First-principles data

Task: estimate the r2SCAN result for a silver-on-gold substitution in orthorhombic La2Au (Pnma, no. 62) (site fraction 1/8).
Answer: density of states within about 0.4 eV of the Fermi level 0.911 states/eV per atom

Task: estimate the optPBE-vdW result for Sc substituting for Ti in TiMnCoPt (F-43m) (1 in 8) (remark: doubtful: it includes the strain energy of another functional's geometry).
Answer: substitution energy -0.33 eV

Task: estimate the r2SCAN result for a palladium-on-silver substitution (13-fold site) in tetragonal Ag4CuIn (P4/mmm, no. 123) (site fraction 1/16).
Answer: substitution energy -0.46 eV

Task: estimate the PBEsol result for tetragonal AgCuAl2Te4(100) surface (I-42m, no. 121) (12.1-Å-thick slab).
Answer: surface energy 0.79 J/m2

Task: estimate the r2SCAN result for a nitrogen-on-oxygen substitution in tetragonal AuO (I41/a, no. 88) (site fraction 1/16).
Answer: substitution energy 2.42 eV

Task: estimate the HSE06 result for monoclinic CoAuCu4Sn6 (C2/m, no. 12).
Answer: theoretical band gap 0.00 eV

Task: estimate the r2SCAN result for orthorhombic Ag2CdPbTe4 (Fmm2, no. 42).
Answer: density of states within about 0.4 eV of the Fermi level 0.308 states/eV per atom

Q: What does r2SCAN give for a neutral platinum-site vacancy (site 3 of 5) in tetragonal Mg3ScPt12 (P4/mmm, no. 123) (32-atom supercell)?
A: The density of states within about 0.4 eV of the Fermi level is 0.725 states/eV per atom.

Q: What does PBEsol give for a cadmium-on-silver substitution (14-fold site) in trigonal Mg4Au2Ag3 (P-3m1, no. 164) (site fraction 1/12) (remark: doubtful)?
A: The density of states within about 0.4 eV of the Fermi level is 0.261 states/eV per atom.

Task: estimate the TASK result for a neutral indium-site vacancy in tetragonal WPt9In2 (P4/mmm, no. 123) (24-atom supercell).
Answer: density of states within about 0.4 eV of the Fermi level 0.591 states/eV per atom

Task: estimate the optB88-vdW result for a platinum-on-copper substitution in orthorhombic MgCu2SiS4 (Pmn21, no. 31) (Pt doping level: 12.5%).
Answer: net spin moment of the cell 0.998 μB and largest spin moment on one atom 0.362 μB

Task: estimate the PET-OMat-S (machine-learned potential) result for tetragonal ZrMnPt2(100) surface (I4/mmm, no. 139) (12.0-Å-thick slab).
Answer: surface energy 1.68 J/m2